At the transition-state theory on rev-vdW-DF2//r2SCAN+rVV10 level, Mo(CO)6 adsorbed on a full inhibitor layer of (dimethylamino)dimethyl(octyl)silane (bound by SiMe2(nOct)(NMe2) + H* → SiC10H23* + C2H7N; 2.7 per nm²) on amorphous Al2O3 with 7.2 OH per nm² (1.11 nm² cell) (remark: not checked against measurements; one patch of a glass that a learned potential made; the slab has a lower form; with estimated vibrations) shows an activation energy for molecular desorption from the Arrhenius equation at 250 °C of 0.60 eV, a 150 °C rate constant for desorption as the intact molecule, as log10(k/s⁻¹) of 9.2, a 250 °C rate constant for desorption as the intact molecule, as log10(k/s⁻¹) of 10.6 and a 350 °C rate constant for desorption as the intact molecule, as log10(k/s⁻¹) of 11.5. According to hybrid DFT (HSE06), a vacancy of Zn in zinc-blende ZnS (F-43m) (in its lowest form at each charge) (remark: not checked against measurements) has a (0/-2) charge transition level above the VBM at -1.5% hydrostatic volume change of 0.959 eV, a (0/-2) charge transition level above the VBM at +1.5% hydrostatic volume change of 1.028 eV, a charge transition level ε(0/-2) relative to the VBM at -2% biaxial strain in the (001) plane, most favorable defect orientation of 0.973 eV, a charge transition level ε(0/-2) relative to the VBM at +2% biaxial strain in the (001) plane, most favorable defect orientation of 0.972 eV, a (0/-2) charge transition level above the VBM at -1% strain under uniaxial stress along [110], most favorable defect orientation of 0.974 eV and a (0/-2) charge transition level above the VBM at +1% strain under uniaxial stress along [110], most favorable defect orientation of 0.988 eV. According to transition-state theory on r2SCAN+rVV10, the reaction Hf(OtBu)4 → C16H35HfO4* + H* (by C-H scission; Hf(OtBu)4 = tetrakis(tert-butoxo)hafnium) at a full inhibitor layer of 3-hexyne (bound by hexyne → C6H9* + ½ H2; 3.4 per nm²) on clean W(110) (1.48 nm² surface unit cell, gas-phase pressure of 10 Pa) (remark: not checked against measurements; assumes that the H is carried off; with estimated vibrations) has a log10 of the net rate per site in s⁻¹ at 150 °C, ignoring competing reactions of -28.4, a log10 of the net rate per site in s⁻¹ at 250 °C, ignoring competing reactions of -24.4 and a log10 of the net rate per site in s⁻¹ at 350 °C, ignoring competing reactions of -21.6. At the DFT (LDA) level, polar orthorhombic Hf0.5Zr0.5O2 with Si substituting for 6.25% of the cations (-2% biaxially strained (001) film, disorder represented by a single Hf15Zr15Si2O64 SQS, concerted polarization flip via Pbcm as the oxygens pass between cations from one side of their plane to the other) (remark: not checked against measurements) shows a ferroelectric switching barrier of 137.1 meV per formula unit, an end-point energy difference of the switching path (final minus initial) at fixed dopant arrangement of 1.1 meV per formula unit and a P_s along c (ΔP/2) of 77.9 μC/cm2. At the DFT (r2SCAN) level, fluorine incorporated in place of oxygen in an amorphous InGaZnO4 network quenched at 3 kelvin per picosecond (q = +1, fluoride, d(F–In) = 2.10 Å, 2.17 Å) (remark: a learned potential made the glass) shows a highest harmonic wavenumber of the defect with the host atoms frozen of 426 cm-1 and a Bader charge of that F of -0.78 e. At the r2SCAN+rVV10 level, the band of the bend of NH bonded to two Si (one mode per cell) at the reacting site after the step N-H* + Hf(OMe)4 → N-Hf(OMe)3* + MeOH on β-Si3N4(0001) with 6.0 NH2 and 6.0 NH per nm² (1.5 nm² cell) (remark: such values missed their lab check in r2SCAN+rVV10; the product may have lower forms) shows a harmonic frequency of 1163 cm-1 and a harmonic freq. (deuterated, H → D) of 1002 cm-1. According to r2SCAN+rVV10, monoclinic (P21/c) HfO2 with La on 6.25% of the cation sites and Ta on 6.25% of the cation sites (stress-free, one quasi-random Hf28La2Ta2O64 cell) has an average effective coordination number of O of 3.3 and a mean bond distance of O to its bonded neighbours of 2.129 Å. According to DFT (r2SCAN), a Zn atom (bonded to 4 O; 3.32 Å from the defect) at interstitial H (charge +1; as a hydroxyl; nearest metals Zn at 2.5 Å, Zn at 2.7 Å, Zn at 2.8 Å, Ga at 2.8 Å and Ga at 3.1 Å) in amorphous gallium-zinc oxide (1:2 Ga:Zn) (remark: such values missed their lab check; a learned potential made the glass; includes a lasting rearrangement of the glass) has a ⁶⁷Zn C_Q of 19.7 MHz and an electric field gradient asymmetry parameter of 0.83. According to ωB97M-V//r2SCAN+rVV10, the etch reaction HfF4(s) + H(Me2amd)(g) → HfF3(Me2amd)(g) + HF(g) (Me2amd = N,N'-dimethylacetamidinate) of bulk HfF4 (C2/c) (remark: only r2SCAN+rVV10 has a lab check's verdict) has a ΔE_rxn per atom removed (overall reaction) of 2.92 eV. According to rev-vdW-DF2, O substituting for one Ta atom at a depth of 1.2 Å in Si-terminated TaSi2(10-12) (O moves off-site on relaxation) (remark: metastable, as the impurity lies lower away from the site) has a z(O) − z(top atoms of clean surface) of 0.45 Å, an off-center displacement of O of 2.10 Å, a distance between O and the closest Si atom of 1.69 Å, a net Bader charge of O of -1.55 e and a maximum host-atom displacement of 0.64 Å. According to DFT (r2SCAN), an O atom (bonded to 4 In; 3.20 Å from the defect) at interstitial H (charge +1; as a hydroxyl; nearest metals In at 2.5 Å, In at 2.7 Å, In at 2.8 Å, In at 2.8 Å and In at 2.9 Å) in amorphous indium-zinc oxide (5:1 In:Zn) (remark: not checked against measurements; a learned potential made the glass; without the cell's charged background, about 0.2 eV higher per unit of positive charge; with the core hole its sign may differ) has an initial-state ΔBE(O 1s) vs. the O mean in the defect-free film of 0.10 eV and an initial-state contribution to the O 1s binding energy shift, referenced to the same atom with no defect present of 0.15 eV. According to LAK on r2SCAN geometries, an O atom (bonded to 4 In at 2.07 to 2.28 Å) in glassy In2O3 (no defects, quench #4) (remark: such values missed their lab check; a learned potential made the glass) has a nuclear quadrupole coupling constant C_Q of ¹⁷O of 3.19 MHz. According to DFT (r2SCAN), interstitial H at the coincidence interface of C54 TiSi2(001) with Ta-terminated WC-type TaN(0001) (one solute per 1.38 nm² of interface, 7:19 surface-cell match, rotation angle 4.2°, TaN under -1.2% and -1.8% in-plane strain, a shortest, c longest) (remark: not checked against measurements; an idealized interface, with no sites tried inside the TaN; the host has moments that may be an artifact; the conductor would break within itself first) has an E_FS^seg, bulk TiSi2 interstitial site to TiSi2 fracture surface (negative if bound) of -0.79 eV. At the LAK on r2SCAN geometries level, an H on metal at an O vacancy holding one H (charge -1; with two electrons trapped on metals) in amorphous In-Ga-Zn oxide (In:Ga:Zn = 4:1:1) (remark: such values missed their lab check, which had only other elements; a learned potential made the glass; most sites may ionize in a larger cell; some sites aren't minima in HSE06; some sites include a lasting rearrangement of the glass; most sites are probably less stable than at charge +1) shows a ²H C_Q magnitude (mean of 10 sites) of 0.061 MHz, a lowest absolute value of C_Q(²H) across 10 sites of 0.029 MHz, a ²H nuclear quadrupole coupling constant C_Q (absolute value, maximum over 10 sites) of 0.099 MHz and a standard deviation (1σ) of the magnitude of the ²H quadrupolar coupling constant C_Q over 10 sites of 0.021 MHz. At the rev-vdW-DF2 level, a 5-atom nickel nucleus on the surface of monolayer WSe2 (putative global minimum, unreacted with the surface) (remark: the same calculation in r2SCAN+rVV10 missed its lab check; rests on an intact structure that is metastable against reacting with the surface) shows an island binding energy per atom with respect to well-separated adatoms (> 0 if bound) of 0.22 eV, an E_(N−1) + E_1 − E_N (adsorbed clusters and isolated adatom) of 0.46 eV, an energy per metal atom referenced to the bulk phase of the metal of 1.87 eV and a fragmentation energy into adsorbed clusters of 3 and 2 atoms of 0.73 eV. At the a collision-limit estimate on PBE0-D3(BJ) with Lindemann falloff level, the gas-phase reaction CH2CCH2 → CH2CCH + H (remark: not checked against measurements) shows a common logarithm of an upper bound to k in s⁻¹ at 300 °C, N2 bath gas at 100 Pa of -17.3.